orthorhombic Cu2C3N3H3I2 [Cmc2_1, #36] by r2SCAN → band-gap shift per unit pressure 20.6 meV/GPa, calculated V(dE_g/dV) -0.34 eV, calculated rate of change of the minimum vertical gap with the natural logarithm of volume -0.72 eV, B 16.7 GPa
cubic LaRa2SbO6 [Fm-3m, #225] by r2SCAN → electron effective mass 0.40 m_e
antiperovskite PbYb3O by r2SCAN → absorption cross section per particle volume (C_abs/V) for a small sphere immersed in water, 400 to 700 nm 15 μm²/μm³, absorption cross section per particle volume (C_abs/V) for a small sphere immersed in water, 700 to 1350 nm 5.3 μm²/μm³
trigonal Mn2Na14O9 [P-3, #147] by r2SCAN+U → DOS effective mass md* of the conduction band 0.21 m_e, 300 K effective density of conduction-band states NC 2.4e+18 cm^-3, energy separation to the next conduction band of the same spin 1.99 eV, ΔE from CBM to opposite-spin CBM 0.25 eV, mh 39 m_e, density of states effective mass of holes 22 m_e
hexagonal Al3MgLa5 [P6_3/mcm, #193] by r2SCAN → occupation n_5d per La atom 2.3, centroid of the occupied La 5d PDOS (EF = 0) -1.33 eV, occupation n_4f per La atom 0.1, centroid of the occupied La 4f PDOS (EF = 0) -0.83 eV, occupation n_3p per Al atom 2.1, centroid of the occupied Al 3p PDOS (EF = 0) -1.19 eV
tetragonal Pd5Sr2P2 [P4/mmm, #123] by r2SCAN → CIELAB lightness L* 78, redness (a*) 1, CIE 1976 b* coordinate 3, colour coordinate C* (CIELAB) 4
trigonal SnInRh4Ba2 [P-3m1, #164] by r2SCAN → Rh–In nearest-neighbor distance 2.66 angstrom, Rh–Sn nearest-neighbor distance 2.69 angstrom, Ba–Rh nearest-neighbor distance 3.03 angstrom
trigonal Pt4Pd7Ir [P-3m1, #164] by r2SCAN → formation energy per atom 0.0 eV/atom
Ag3In2Ga [Cmcm] by r2SCAN → occupation n_4d per Ag atom 9.8, centroid of the occupied Ag 4d PDOS (EF = 0) -5.24 eV, occupation n_5s per In atom 1.3, centroid of the occupied In 5s PDOS (EF = 0) -5.34 eV, occupation n_5p per In atom 2.1, centroid of the occupied In 5p PDOS (EF = 0) -3.30 eV
cubic PdMg6O8 [Fm-3m, #225] by r2SCAN → energy offset between the first and second valence bands 0.00 eV
Zn5Al4 [I4/mmm] by r2SCAN → g(EF) 0.27 per eV per atom
triclinic AlNaSi3O8 [P-1, #2] by r2SCAN → magnitude of the Al quadrupole coupling constant 2.86 MHz, highest-frequency Al NQR line 0.784 MHz
triclinic PuHCl4 [P-1, #2] by r2SCAN+rVV10 shifted to the HSE06 gap → direct absorption onset at α = 1 μm⁻¹ 3.48 eV, calculated onset energy in excess of the band gap Eg 0.08 eV, direct absorption onset at α = 10 μm⁻¹ 5.90 eV, direct absorption coefficient at 589 nm 0.00 per μm, ideal solar cell efficiency for a 0.5 μm thick absorber with direct absorption only 1.3 %
Ni3Pt4Ga2 [C2/m] by r2SCAN → elastic tensor component C11 285 GPa, elastic tensor component C12 196 GPa, elastic tensor component C13 167 GPa, elastic tensor component C22 288 GPa, elastic tensor component C23 170 GPa, elastic tensor component C33 302 GPa
monoclinic PdRhSb4 [P2_1/c, #14] by r2SCAN → density of states at the Fermi energy including spin-orbit interaction 0.47 per eV per atom
tetragonal AuPtMgBa2 [P4/nmm, #129] by r2SCAN → formation energy per atom -0.7 eV/atom
tetragonal Mn3MgTe4 [P-4m2, #115] by r2SCAN+rVV10 shifted to the HSE06 gap → zero-frequency electronic refractive index 2.43, high-frequency dielectric constant 5.92, RI at 589 nm 2.62, long-wavelength Δn 0.025, Δn at 589 nm 0.038, Abbe value 9.5
Mg3Ni2Ge3 [Cmcm] by r2SCAN → interband contribution to ε2 at 3 eV 17, interband contribution to ε2 at 5 eV 8.1
orthorhombic Tl2P2S6 [Immm, #71] by r2SCAN → E_hull 0.0 meV atom⁻¹, atomization energy per atom 3.29 eV/atom, calculated density 4.30 g/cm³, heat of formation with spin-orbit effects included -0.387 eV/atom
trigonal Sn2YBa3O9 [P-3m1, #164] by r2SCAN → occupation n_5p per Sn atom 0.9, centroid of the occupied Sn 5p PDOS (EF = 0) -3.33 eV, occupation n_2p per O atom 5.1, centroid of the occupied O 2p PDOS (EF = 0) -1.46 eV
La3Pd6Zn2 [Im-3m] by r2SCAN → g(EF) 0.46 per eV per atom
rhombohedral Rb8HBr3Cl4 [R-3m, #166] by r2SCAN+rVV10 → occupation n_3p per Cl atom 5.8, chlorine 3p band centre (filled states only, valence band top at zero) -2.51 eV
V4Al3 [I4/mmm] by r2SCAN → ⟨V_Bader⟩(V) 13.6 Å3, ⟨V_Bader⟩(Al) 15.0 Å3
tetragonal PtIr3Ca2Ge4 [P-4m2, #115] by r2SCAN → ⟨V_Bader⟩(Ca) 13.1 Å3, ⟨V_Bader⟩(Ir) 23.8 Å3, ⟨V_Bader⟩(Pt) 21.9 Å3, ⟨V_Bader⟩(Ge) 15.3 Å3
orthorhombic Al3Mo4Sc2C3 [Cmcm, #63] by r2SCAN → magnitude of the Mo quadrupole coupling constant 1.23 MHz, highest-frequency Mo NQR line 0.332 MHz
CrPSeS3 [C2/m] by r2SCAN+rVV10 → modulus of elasticity in shear 19.9 GPa, Young's modulus of elasticity 49.0 GPa, Poisson's ratio 0.23, calculated density 3.35 g/cm³, B 24.2 GPa, universal elastic anisotropy index 3.5
tetragonal SnTiFe2 [P4/mmm, #123] by r2SCAN → Fe-site Vzz -3.79 ×10²¹ V/m², electric field gradient asymmetry η at the iron nucleus 0.36, Ti-site Vzz -2.15 ×10²¹ V/m², electric field gradient asymmetry η at the titanium nucleus 0.00, magnitude of the Ti quadrupole coupling constant 12.8 MHz, highest-frequency Ti NQR line 2.75 MHz
Ca3Hf3MoN8 [R-3m] by r2SCAN → DOS effective mass md* of the conduction band 0.40 m_e, 300 K effective density of conduction-band states NC 6.3e+18 cm^-3, gap to the next-higher conduction band 0.37 eV, mh 0.51 m_e, density of states effective mass of holes 0.98 m_e, effective valence band density of states (300 K) 2.4e+19 cm^-3
tetragonal Pd3IrSr2As4 [P-4m2, #115] by r2SCAN → mean Bader effective charge QB of Sr 1.43 e, mean Bader effective charge QB of Ir -0.61 e, mean Bader effective charge QB of Pd -0.39 e, mean Bader effective charge QB of As -0.27 e
orthorhombic Rh4CoCa2B4 [Fmmm, #69] by r2SCAN → CIELAB lightness L* 77, redness (a*) 0.00, CIE 1976 b* coordinate 4, colour coordinate C* (CIELAB) 4
tetragonal Mo2NbTi [P4/mmm, #123] by r2SCAN → interband contribution to ε2 at 0.5 eV 76, interband contribution to ε2 at 0.75 eV 44, interband contribution to ε2 at 1 eV 30, interband contribution to ε2 at 1.25 eV 26, interband contribution to ε2 at 1.5 eV 20, interband contribution to ε2 at 2 eV 20
triclinic Ti7Cr2O17 [P-1, #2] by r2SCAN+U → elastic tensor component C45 17.3 GPa, elastic tensor component C46 16.9 GPa, elastic tensor component C56 -22.3 GPa